Calculated properties

amorphous In-Ga-Zn oxide (In:Ga:Zn = 1:3:6), Ga atom (bonded to 4 O; 3.44 Å from the defect) at interstitial H (charge -1; as H on metal; nearest metals Zn at 1.6 Å, Zn at 1.8 Å, Ga at 2.5 Å, Zn at 3.1 Å and Zn at 3.3 Å) by r2SCAN (remark: not checked against measurements; a learned potential made the glass; usually not the lowest form at this charge; without the cell's charged background, about 0.2 eV higher per unit of positive charge; with the core hole its sign may differ) => initial-state Ga 1s binding-energy shift (relative to its element's mean in the defect-free film) -0.38 eV, initial-state Ga 1s binding-energy shift (relative to the same atom without the defect) -0.09 eV
Sb2Te3 (diantimony tritelluride), knocked-on tellurium atom, tetradymite, 3 × Sb coordination, 140-atom box at 0 K, r2SCAN+rVV10 equilibrium lattice, recoil about 3° off [10-10] and 64° off a bond, impact parameter 1.8 Å to the Sb atom 4.9 Å downstream by r²SCAN molecular dynamics (remark: not checked against measurements) => threshold displacement energy (for any lasting damage) 7.93 eV, threshold displacement energy (for a Frenkel pair, not necessarily of the struck atom) 7.93 eV
rutile titanium(IV) oxide (space group P4_2/mnm), vacancy–gallium complex (V_O–Ga_Ti), charge 0, spin 1/2, about C1 symmetry, nucleus: O with 3 Ti at 1.86 to 2.01 Å, 2.01 Å from the atom with the most spin by PBEsol on HSE06 geometries (remark: the defect's images may have set the spin's place; the sign means little, as η is near 1) => quadrupole coupling eQVzz/h of ¹⁷O -1.07 MHz
a-La2Si2O7, reaction La-O + CH3OH → La-OCH3 + H-O of one molecule with one La-O bond, one typical site: 2.74 Å bond, attacked La with 7 O neighbors, leaving O with 4 La neighbors, angles to the bond 94°, 105° and 133° by r²SCAN+rVV10 (remark: barely checked against measurements; a learned potential made the glass; other bonds change too; probably about 0.2 eV too low, to judge by coupled cluster on molecules; the search is unsure in glasses with a metal) => transition-state energy (relative to the free gas and the empty glass) 1.64 eV, activation barrier (from the molecule's lowest state beside the bond) 0.22 eV
Hf0.75Zr0.25O2 (Pca2₁) doped with Si at 6.25% of the cation sublattice, fully relaxed, one Hf23Zr7Si2O64 special quasirandom structure (SQS), single-domain, x_1 along the long axis and x_3 along P, with P referenced to fluorite by r2SCAN (remark: not checked against measurements; uncertain, as one strain is very soft) => piezoelectric constant d33 -5.0 pm/V, piezoelectric constant d31 -12.0 pm/V, piezoelectric constant d32 0.8 pm/V, piezoelectric constant d15 -22.9 pm/V, piezoelectric constant d24 8.0 pm/V
a-GaZnO (Ga:Zn = 1:1), Ga atom (bonded to 4 O at 1.82 to 1.87 Å), sample 3, generated by quenching, no defect introduced by r²SCAN with semicore states (remark: such values missed their lab check; a learned potential made the glass; the sign means little, as η is near 1) => quadrupole coupling C_Q of ⁷¹Ga 13.8 MHz
initially bare cubic TaN(100), after adsorbing 7.8 O per nm², removal of one surface atom as NO(g), 0.77 nm² cell by r²SCAN+rVV10 (remark: not checked against measurements; a rebuilt layer, which a real surface needn't reach; an upper bound; r2SCAN+rVV10's magnetism here may be an artefact; the starting surface has a lower form) => removal energy (at the easiest site found, with any ligands taken from the surface) 9.53 eV
heavily C-doped InN (P6₃mc) at a doping level of 8.9×10²⁰ cm⁻³ (2.78% of In replaced), neutral dopants repeated periodically, r2SCAN lattice constants of the undoped host, site symmetry m (C_s), SOC neglected by TASK on r²SCAN geometries (remark: the same calculation in HSE06 missed its lab check) => rise of the absorption edge (undoped host with as many electrons in rigid bands) 1.693 eV, optical effective mass (undoped host with as many electrons in rigid bands) 0.390 m_e, unscreened plasma energy (undoped host with as many electrons in rigid bands) 1.77 eV
zinc blende indium monophosphide (space group F-43m), interstitial chlorine, lowest-energy structure on the migration pathway by PBEsol (remark: the same calculation in r2SCAN missed its lab check) => isotropic principal value of the elastic dipole (positive if it expands the crystal) (charge -1, Fermi level at the valence band top) 9.8 eV
tetragonal strontium titanium trioxide, fluorine–aluminum complex (F_O–Al_Ti), defect charge 0, on the O site having 2 Ti neighbours at 1.96 Å and 4 Sr neighbours at 2.76 Å by r2SCAN => Bader charge of O (mean over 4 atoms 2.1 Å from the defect's centre) -1.42 e, Bader charge of O (one atom 2.8 Å from the defect's centre) -1.43 e, Bader charge of Sr (mean over 4 atoms 3.0 Å from the defect's centre) 1.63 e, Bader charge of Ti (one atom 3.2 Å from the defect's centre) 2.26 e, Bader charge of O (mean over 3 atoms 3.5 Å from the defect's centre) -1.31 e, Bader charge of O (one atom 3.6 Å from the defect's centre) -1.31 e
rutile germanium(IV) oxide, silicon–nitrogen complex (Si_Ge–N_O), 0 charge state, S = 1/2, near-C2v symmetry by r²SCAN on HSE06 geometries => net spin on all the Ge atoms -0.02 electrons, net spin on all the N atoms 0.87 electrons, net spin on all the O atoms 0.15 electrons, net spin on all the Si atoms -0.01 electrons
an extra Sn atom in amorphous silicon oxycarbide with 9% C and no H, charge +2, Fermi level at mid-gap, mean over cells' lowest sites by HSE06 on r²SCAN geometries (remark: not checked against measurements; the glass is a bond-switching model) => solution energy (against a free Sn atom) -1.00 eV
bond cleavage in CH3CH2OH* yielding CH2CH2OH* and H* on the (111) facet of Rh after preadsorption of 1.9 C5H4Et per nm², A = 1.57 nm² by RPBE//rev-vdW-DF2 (remark: the reactant is unbound in this method, so this means little) => activation barrier from the adsorbed reactant 0.82 eV
Hf-doped layered hexagonal AlN with charge-compensating cation vacancies (Hf on 6.25%, vacancies on 2.08% of cation sites), layers held flat, -2% biaxial strain relative to the wurtzite phase's (0001) plane, one Al44Hf3N48 SQS cell by LDA (remark: not checked against measurements) => lattice constant a 3.060 Å, lattice constant c 4.555 Å
PF3-precovered (1.7 nm⁻²), Si-terminated NiSi2(111) with adsorbed SiH2I, A = 1.15 nm² by rev-vdW-DF2 (remark: an adsorbed state may be short-lived) => shortest bond from adsorbate Si to surface Si 2.33 Å, Si-H bond length within the adsorbate 1.50 Å, Si-I bond length within the adsorbate 2.50 Å
gas-phase abstraction Ru(cod)(CO)3 + H → Ru(cyclo[CH2CH2CHCHCH2CHCHCH])(CO)3 + H2, cod: 1,5-cyclooctadiene by transition-state theory with Eckart tunneling on PBE0-D3(BJ)//ωB97X-D3(BJ) (remark: not checked against measurements) => log10 of the rate constant in cm³ molecule⁻¹ s⁻¹ (100 °C, high-pressure limit) -11.1, log10 of the rate constant in cm³ molecule⁻¹ s⁻¹ (200 °C, high-pressure limit) -11.0, log10 of the rate constant in cm³ molecule⁻¹ s⁻¹ (300 °C, high-pressure limit) -10.9, log10 of the rate constant in cm³ molecule⁻¹ s⁻¹ (400 °C, high-pressure limit) -10.8
the gas-phase dissociative ionization e⁻ + Al(NMe2)3 → Al(NMe2)2 + NMe2⁺ (rearranged) + 2 e⁻ by r²SCAN-D4//ωB97X-D3(BJ) (remark: not checked against measurements) => thermochemical threshold energy at 0 K 9.62 eV
a-InGaO (In:Ga = 1:1), Ga atom (neighbours O at 1.92, 1.94 and 2.05 Å; H at 1.70 Å; nearest metal Ga at 2.54 Å; 1.7 Å from the defect) at an O vacancy holding one H (charge -1; as H on metal; the missing O was bonded to 2 In and 2 Ga; nearest metals Ga at 1.9 Å, In at 2.1 Å, In at 2.2 Å, Ga at 2.3 Å and Ga at 3.6 Å) by LAK ΔSCF on r²SCAN geometries (remark: not checked against measurements; a learned potential made the glass; metals trap two of the electrons, and in HSE06 such forms are almost never as stable as charge +1; without the cell's charged background, about 0.2 eV higher per unit of positive charge) => core-level Ga 2p binding-energy shift (relative to its element's mean in the defect-free film) -0.78 eV
hydrogen interstitial near the heterointerface of an amorphous Al2O3 film on amorphous Si3N4, 2.3 Å inside a-Si3N4 from interface 2, coordinated by 1 N (q = +1) or 1 Si (q = -1), E_F = E_V of a-Si3N4, H2 molecule reference by HSE06 (remark: one site in one model; not checked against measurements) => formation energy (charge +1) -2.17 eV, formation energy (charge -1) 2.60 eV
underdense amorphous InGaZnO4 of density 4.75 g/cm³, In atom (neighbours O at 2.12, 2.16, 2.18 and 2.31 Å; nearest metal Ga at 3.01 Å; 2.99 Å from the defect) with the most spin in its sphere at an O vacancy holding one H (charge 0; as H on metal; the missing O was bonded to 3 In; nearest metals In at 2.3 Å, In at 2.3 Å, In at 3.0 Å, Zn at 3.2 Å and Ga at 3.2 Å) by r2SCAN (remark: not checked against measurements; a learned potential made the glass; this method's Ga and In couplings were 30 to 70% too small in two measured radicals; the isotropic part lacks core polarization; this form is never the stable one in HSE06) => isotropic ¹¹⁵In hyperfine coupling 5479 MHz, principal ¹¹⁵In hyperfine value (smallest in size) 5398 MHz, principal ¹¹⁵In hyperfine value (middle in size) 5411 MHz, principal ¹¹⁵In hyperfine value (largest in size) 5630 MHz
α-cristobalite SiO2(101) surface with 4.9 single silanol groups per nm², band of the Si-O stretch of OH bonded to Si (mixed with the motion of the slab's own bonds; one mode per cell) at the reacting site after the step O-HfCl3* + H2Se → O-HfCl2(SeH)* + HCl (earlier: HfCl4 binds at O-H and loses Cl as HCl), simulation cell of 1.6 nm² by rev-vdW-DF2 (remark: not checked against measurements; the product may have lower forms) => infrared intensity (per cell, field normal to the surface) 45 km/mol
elementary step *SiH2Cl → *SiHCl + *H on the Si/Ti-terminated (131) facet of TiSi2 (C54 structure, a < b < c) by harmonic transition-state theory on RPBE//rev-vdW-DF2 => log10 of the forward rate constant in s⁻¹ (200 °C) 10.2, log10 of the forward rate constant in s⁻¹ (300 °C) 10.8, log10 of the forward rate constant in s⁻¹ (400 °C) 11.2, log10 of the backward rate constant in s⁻¹ (300 °C, per site at unit coverages) 9.5
a-Al3O3N, reaction Al-O + NH3 → Al-NH2 + H-O of one molecule with one Al-O bond, cleavage of one typical 1.77 Å bond between the attacked Al (bonded to 3 O, 1 N) and O (bonded to 3 Al, at 112° and 114° to the cleaved bond) by PBE0-D3(BJ) on r²SCAN+rVV10 geometries (remark: not checked against measurements; a learned potential made the glass; other bonds change too; the search is unsure in glasses with a metal) => energy of the molecule beside the bond before it reacts (relative to the free gas and the empty glass) 0.57 eV
gaseous TaI4, name: tantalum tetraiodide by binary-encounter-Bethe (BEB) theory on G0W0 levels//ωB97X-D3(BJ) (remark: not checked against measurements) => peak total electron-impact ionization cross section 27.6 Å², electron energy at the peak of the ionization cross section 54 eV